Calculated properties

Compound & Method & Remark & Reaction enthalpy at 298 K [eV] \\
\hline
reaction 1/2 [RuF5]2(g) + 5/4 CH3OH(g) → Ru(s) + 5/4 CO(g) + 5 HF(g) & ωB97M(2) with measured sublimation enthalpies & the same calculation in ωB97M-V missed its lab check & -3.28 \\
the reaction Mo(CH2CHCH2)4(g) + 6 O2(g) → Mo(s) + 12 CO(g) + 10 H2(g) & CCSD(T) with measured sublimation enthalpies & - & -17.59 \\